HSE06 ΔSCF on r²SCAN+rVV10 geometries predicts that a C atom (bonded to H and 2 C; one of 3 alike) of intact adsorbed pyridine on dried amorphous SiO2, with strained, exposed Si and 1.4 free OH per nm² (coverage 0.69 per nm²) (remark: not checked against measurements; one small patch, and a learned potential made the glass; the surface is metastable, as it has a lower form; less sure, as electrons probably drifted into a level that the hole pulls down) has a core-level C 1s binding-energy shift (relative to C bonded to H and 2 C in gaseous pyridine, 1.39 and 1.39 Å from its heavy neighbours) of 1.33 eV.